First-principles data

crystal & symmetry & functional & rigidity modulus [GPa] & elastic modulus [GPa] \\
\hline
Na$_3$Co$_2$SbO$_6$ & C2/m & r2SCAN+U+rVV10 & 69 & 173 \\
LiSc$_4$Se$_5$S & C2/m & r2SCAN & 44 & 107 \\
Nb$_5$Mo & P4/mmm & r2SCAN+rVV10 & 40 & 111 \\
MnV2TeO7 & P-1 & r2SCAN & 37 & 94 \\
Ta$_2$V$_2$AuC$_3$ & P6$_3$/mmc & r2SCAN & 100 & 261 \\
Bi$_2$MnSe$_4$ & C2/m & r2SCAN & 12 & 31 \\
K$_2$PdTe$_2$ & Immm & r2SCAN & 11 & 28 \\
Mg$_3$MnS$_4$ & P$\bar{4}$3m & r2SCAN & 20 & 55 \\
Ti$_8$GeSi$_7$ & P$\bar{1}$ & r2SCAN & 102 & 250 \\
Gd$_6$NiTe$_2$ & P$\bar{6}$2m & r2SCAN & 25 & 66 \\
Li$_4$CoF$_7$ & P1 & r2SCAN+U & 26 & 65 \\
triclinic FeVO$_4$ & P$\bar{1}$ & r2SCAN+U & 43 & 113 \\